Computed values

Crystal  Symmetry  System  Method  Result
Ba5PtAs2O  Cmc21  -  r2SCAN+rVV10  computed band gap 1.00 eV
K$_{3}$NpSn$_{2}$Se$_{6}$ (potassium neptunium tin selenide)  C2/m, monoclinic  tin-119 Mössbauer spectra  r2SCAN+rVV10  isomer shift against CaSnO3 or SnO2 (Sn) 3.36 mm/s; quadrupole splitting (Sn) 0.05 mm/s; field gradient Vzz (Sn) -0.57 ×10²¹ V/m²; field gradient's asymmetry (Sn) 0.14